Calculated properties

HSE06 (partly with r2SCAN force constants) + T-matrix and Boltzmann transport run on β-silicon carbide, Pb_C center, 1 × 10^20 defects per cm^3, each with charge +3 and 3 unpaired electrons, no phonon scattering by free carriers (remark: the same calculation in r2SCAN missed its lab check on dopants that give free carriers; the defect's scattering is probably a little low; leaves out scattering by the defect's spin or reorientation; from a small supercell, whose images affect the defect strongly) finished: κ_L reduction at room temperature = 72 %, thermal resistivity increment ΔW (300 K) = 4.8 m K/kW
PBEsol (partly with r2SCAN force constants) + T-matrix and Boltzmann transport run on B3 aluminium phosphide, Fe_Al center, neutral defect with 5 unpaired electrons, concentration 1 × 10²⁰ cm⁻³ (remark: the same calculation in r2SCAN missed its lab check; leaves out scattering by the defect's spin or reorientation) finished: κ_L reduction at room temperature = 35 %, thermal resistivity increment ΔW (300 K) = 6.5 m K/kW
HSE06 (partly with r2SCAN force constants) + T-matrix and Boltzmann transport run on cubic boron monophosphide, substitutional Cu on the B site, charge -2, no free-carrier scattering, 1e20 defects/cm³ (remark: the same calculation in r2SCAN missed its lab check on dopants that give free carriers; from a small supercell, whose images affect the defect strongly) finished: κ_L reduction at room temperature = 68 %, thermal resistivity increment ΔW (300 K) = 4.1 m K/kW
PBEsol (partly with r2SCAN force constants) + T-matrix and Boltzmann transport run on wurtzite beryllia (space group P6₃mc, #186), P_Be center, defects of charge +1 at 1×10²⁰ cm⁻³, no scattering by free electrons or holes, mean over crystal directions (remark: the same calculation in r2SCAN missed its lab check on dopants that give free carriers; the defect's scattering is probably a little low; from a small supercell, whose images affect the defect strongly; rough, as an atom is too loosely held to be harmonic) finished: κ_L reduction at room temperature = 68 %, thermal resistivity increment ΔW (300 K) = 5.8 m K/kW